clean m-ZrO2(001), surface Zr atom (bonded to 6 O; 0.9 Å below the adsorbate-free surface's top heavy atom) beside reacted EtOH (split into C2H5O (on Zr) and H (on O)), adsorbed at an areal density of 0.93/nm² by PBEsol ΔSCF on r2SCAN+rVV10 geometries (remark: its lab check passed, but had no case like this; the surface is metastable, as it has a lower form; its calibration, in a metal, may not carry over; other products may be lower; less sure for a transition metal in a compound) -> Zr 3d5/2 binding energy (referenced to the vacuum level of the adsorbate-free surface, calibrated to one measured line) 187.01 eV